First-principles data

intermetallic V3Zn6Al2Ga (space group C2/m, no. 12), -2.25% biaxial strain in the (001) plane by PBEsol -> electronic DOS in a window of about ±0.4 eV centered on the Fermi energy 0.380 states/eV per atom, elastic strain energy 13.61 meV/atom, mean biaxial stress (tension positive) -7.588 GPa